formula	symmetry	theory	result
CsAuSe2	P4/mbm, No. 127	r2SCAN+rVV10 shifted to the HSE06 gap	n∞ 2.62; electronic part of the relative permittivity (εel) 6.86; refractive index at 589 nm 3.21; Δn(λ → ∞) 0.786; Δn(589 nm) 1.417; direct absorption edge (α = 1 μm⁻¹) 2.16 eV
Sr3RhTi2O9	P-3m1, No. 164	DFT (r2SCAN)	μ0M 0.065 T; spin polarization P at the Fermi energy -100 %
CaIr3Ge2	P6/mmm	DFT (r2SCAN)	width of the hyperbolic frequency range 0.00 eV; average imaginary part of the interband relative permittivity (800–2500 nm) 25
BaNi3Ge2	P63/mmc, No. 194	DFT (r2SCAN)	minimum Ni–Ge interatomic distance 2.35 Å; dNN(Ni–Ni) 2.53 Å; minimum Ba–Ge interatomic distance 3.34 Å